Simulation summary

formula; space group; case; theory; remark; result
CdAs; P63/mmc; -; LAK; doubtful: it includes the strain energy of another functional's geometry; formation energy per atom 0.2 eV atom⁻¹
BaCrB3O7; Cmme; -; PBE+U; -; average volume per atom 10 A^3/atom
ordered Rb0.5Na0.5H2N; Pm; at 3 GPa; GW (G0W0 from PBEsol); -; theoretical bandgap energy 3.9 eV
V6OsGe; Pm-3; -; PBE; -; "unit-cell parameter a 4.780 angstrom; mass density 8.641 g/cm³; nearest-neighbor distance averaged over all atoms 2.439 angstrom"